DFT results

## cubic Pb3SnTe4 (Pm-3m, no. 221)
r2SCAN+rVV10 results
bulk modulus B0: 45 GPa